Calculated properties

gaseous BMeCl2 (name: dichloro(methyl)borane) was studied in binary-encounter-Bethe (BEB) theory on G0W0 levels//ωB97X-D3(BJ) (remark: not checked against measurements), where its total electron-impact ionization cross section at 12 eV equals 0.0442 Å², its total electron-impact ionization cross section at 15 eV equals 1.17 Å², its total electron-impact ionization cross section at 20 eV equals 3.99 Å², its total electron-impact ionization cross section at 30 eV equals 7.90 Å², its total electron-impact ionization cross section at 50 eV equals 11.0 Å² and its total electron-impact ionization cross section at 70 eV equals 11.5 Å².
gaseous [LiBr]2 (name: lithium bromide dimer) was studied in binary-encounter-Bethe (BEB) theory on G0W0 levels//ωB97X-D3(BJ) (remark: not checked against measurements), where its total electron-impact ionization cross section at 12 eV equals 1.33 Å², its total electron-impact ionization cross section at 15 eV equals 4.05 Å², its total electron-impact ionization cross section at 20 eV equals 7.34 Å², its total electron-impact ionization cross section at 30 eV equals 10.9 Å², its total electron-impact ionization cross section at 50 eV equals 12.7 Å² and its total electron-impact ionization cross section at 70 eV equals 12.4 Å².